Calculated properties

CrVO4-type InPO4, wavelength: 193, thickness: 2000, diameter: 80, bias: 5, gap: HSE06, bands: semilocal
functional: a photodiode's simulation (drift-diffusion, with HSE06's gap and AMSET on r2SCAN's bands)
photodiode bandwidth: 3.72 GHz
quantum efficiency at 193 nm: 100 %
bandwidth-efficiency product: 3.71 GHz
saturation current density: 381.9 A/cm²

LiGaO2 (No. 19), wavelength: 193, thickness: 1200, diameter: 40, bias: 3, gap: HSE06, bands: semilocal
functional: a photodiode's simulation (drift-diffusion, with HSE06's gap and AMSET on r2SCAN's bands)
photodiode bandwidth: 19.38 GHz
quantum efficiency at 193 nm: 100 %
bandwidth-efficiency product: 19.38 GHz
saturation current density: 1651.8 A/cm²

ZnGaAlO4 (No. 74), wavelength: 213, thickness: 1000, diameter: 30, bias: 2, gap: HSE06, bands: semilocal
functional: a photodiode's simulation (drift-diffusion, with HSE06's gap and AMSET on r2SCAN's bands)
photodiode bandwidth: 29.91 GHz
quantum efficiency at 213 nm: 100 %
bandwidth-efficiency product: 29.91 GHz
saturation current density: 4636.5 A/cm²

Ga2PSe (No. 164), wavelength: 430, thickness: 400, diameter: 20, bias: 0.8, gap: HSE06, bands: semilocal
functional: a photodiode's simulation (drift-diffusion, with HSE06's gap and AMSET on r2SCAN's bands)
photodiode bandwidth: 40.92 GHz
quantum efficiency at 430 nm: 99 %
bandwidth-efficiency product: 40.58 GHz
saturation current density: 7583.0 A/cm²

AlGe8Sb (No. 31), wavelength: 940, thickness: 800, diameter: 10, bias: 2.8, gap: HSE06, bands: hse06
functional: a photodiode's simulation (drift-diffusion, with HSE06's gap and carriers and r2SCAN+rVV10's spectrum)
photodiode bandwidth: 86.44 GHz
quantum efficiency at 940 nm: 90 %
bandwidth-efficiency product: 77.59 GHz
saturation current density: 35421.2 A/cm²

CaGa2Ge2As2 (No. 166), wavelength: 850, thickness: 1000, diameter: 20, bias: 1, gap: HSE06, bands: hse06
functional: a photodiode's simulation (drift-diffusion, with HSE06's gap and carriers and r2SCAN+rVV10's spectrum)
photodiode bandwidth: 28.73 GHz
quantum efficiency at 850 nm: 89 %
bandwidth-efficiency product: 25.51 GHz
saturation current density: 2319.9 A/cm²

LuYGaSbO7 (No. 91)
functional: a photodiode's simulation (drift-diffusion, with HSE06's gap and AMSET on r2SCAN's bands)
photodiode bandwidth: 1.02 GHz
bandwidth-efficiency product: 0.40 GHz
saturation current density: 383.7 A/cm²
quantum efficiency at 248 nm: 39 %

Sr2LaAlGe2O9 (No. 15)
functional: a photodiode's simulation (drift-diffusion, with HSE06's gap and AMSET on r2SCAN's bands)
remark: for evenly absorbed light, since the calculation absorbs none
photodiode bandwidth: 0.05 GHz
saturation current density: 11.6 A/cm²